Simulation summary

With PBE, we obtain for monoclinic TaVS₅ (#6) (pressure: 3 GPa) a density of 4.621 g/cm^3, an average nearest-neighbor distance ⟨d_NN⟩ of 2.291 Å, a min. Ta–1NN distance of 2.347 Å, a d_max from Ta to its first coordination shell of 2.698 Å and a volumetric strain of -9.851 %. Calculations on monoclinic HfSnO₄ (#13) with PBEsol yield a density of 8.307 g/cm^3, an average nearest-neighbor distance ⟨d_NN⟩ of 2.039 Å, an a-axis length of 4.822 Å, a lattice parameter b of 5.732 Å, a unit-cell parameter c of 5.225 Å and an angle between the a and c axes of the conventional cell of 91.01 deg. With rev-vdW-DF2, we obtain for monoclinic Ge₂BiSb₃Se₈ (#8) a density of 6.092 g/cm^3, an average nearest-neighbor distance ⟨d_NN⟩ of 2.793 Å, an a-axis length of 26.12 Å, a lattice parameter b of 4.044 Å, a unit-cell parameter c of 7.002 Å and an angle between the a and c axes of the conventional cell of 95.06 deg. Calculations on orthorhombic SbNbTe₄ (#65) with LDA yield a density of 6.321 g/cm^3, an average nearest-neighbor distance ⟨d_NN⟩ of 2.770 Å, an a-axis length of 9.854 Å, a lattice parameter b of 9.858 Å, a unit-cell parameter c of 3.922 Å and an average distance from the Te site to its 3 nearest neighbors of 2.852 Å. With rev-vdW-DF2, we obtain for trigonal Ti₂S₂SeTe (#156) a density of 4.649 g/cm^3, an average nearest-neighbor distance ⟨d_NN⟩ of 2.515 Å, an a-axis length of 3.450 Å, a unit-cell parameter c of 12.70 Å and an average distance from the Ti site to its 6 nearest neighbors of 2.565 Å. With r²SCAN, we obtain for hexagonal Nb₂TaN₃ (#187) a density of 10.43 g/cm^3, an average nearest-neighbor distance ⟨d_NN⟩ of 2.227 Å, an a-axis length of 2.948 Å, a unit-cell parameter c of 17.29 Å and an average distance from the Ta site to its 6 nearest neighbors of 2.228 Å. With PBEsol, we obtain for orthorhombic HfZrGe₂O₈ (#25) a density of 7.191 g/cm^3, an average nearest-neighbor distance ⟨d_NN⟩ of 1.943 Å, an a-axis length of 3.358 Å, a lattice parameter b of 3.489 Å, a unit-cell parameter c of 10.70 Å and an average distance from the Ge site to its 4 nearest neighbors of 1.908 Å. With PBE, we obtain for monoclinic Sc₂BN₃ (#12) a density of 3.708 g/cm^3, an average nearest-neighbor distance ⟨d_NN⟩ of 1.772 Å, an a-axis length of 16.61 Å, a lattice parameter b of 2.928 Å, a unit-cell parameter c of 5.574 Å and an angle between the a and c axes of the conventional cell of 109.4 deg. Calculations on trigonal ordered GaSe₀.₅S₀.₅ (#164) with PBE+D3(BJ) yield a density of 4.530 g/cm^3, an average nearest-neighbor distance ⟨d_NN⟩ of 2.408 Å, an a-axis length of 3.680 Å, a unit-cell parameter c of 15.66 Å and an average distance from the Ga site to its 4 nearest neighbors of 2.418 Å. Calculations on trigonal BaHfS₃ (#156) with PBEsol yield a density of 5.601 g/cm^3, an average nearest-neighbor distance ⟨d_NN⟩ of 2.646 Å, an a-axis length of 4.441 Å, a unit-cell parameter c of 7.152 Å and an average distance from the Ba site to its 8 nearest neighbors of 3.208 Å. Calculations on orthorhombic In₄NAs₃ (#65) with PBE yield a density of 6.866 g/cm^3, an average nearest-neighbor distance ⟨d_NN⟩ of 2.660 Å, an a-axis length of 8.079 Å, a lattice parameter b of 11.02 Å, a unit-cell parameter c of 3.793 Å and an average distance from the N site to its 6 nearest neighbors of 2.556 Å. Calculations on tetragonal CsYSn₂O₆ (#123) with PBE yield a density of 6.570 g/cm^3, an average nearest-neighbor distance ⟨d_NN⟩ of 2.215 Å, an a-axis length of 4.126 Å, a unit-cell parameter c of 8.243 Å and an average distance from the Sn site to its 6 nearest neighbors of 2.085 Å. Calculations on rhombohedral BiAlO₃ (#160) with PBEsol yield a density of 8.496 g/cm^3, an average nearest-neighbor distance ⟨d_NN⟩ of 1.946 Å, an a-axis length of 5.356 Å, a unit-cell parameter c of 6.703 Å and an average distance from the Al site to its 6 nearest neighbors of 1.914 Å. Experimentally, BiAlO3 (perovskite, R3c) has a density of 8.201 g/cm³ (from unit-cell volume). With PBE+D3(BJ), we obtain for hexagonal TaW₂ReS₈ (#187) a density of 7.763 g/cm^3, an average nearest-neighbor distance ⟨d_NN⟩ of 2.417 Å, an a-axis length of 3.205 Å, a unit-cell parameter c of 23.84 Å and an average distance from the Re site to its 6 nearest neighbors of 2.386 Å. Calculations on orthorhombic AlB₅As₆ (#38) with PBE+D3(BJ) yield a density of 3.957 g/cm^3, an average nearest-neighbor distance ⟨d_NN⟩ of 1.983 Å, an a-axis length of 7.014 Å, a lattice parameter b of 3.457 Å, a unit-cell parameter c of 18.36 Å and an average first-shell bond length around the As site of 1.980 Å. Calculations on trigonal Hf₄Al₂CN (#164) with PBEsol yield a density of 10.43 g/cm^3, an average nearest-neighbor distance ⟨d_NN⟩ of 2.409 Å, an a-axis length of 3.206 Å, a unit-cell parameter c of 14.20 Å and an average distance from the Hf site to its 3 nearest neighbors of 2.231 Å.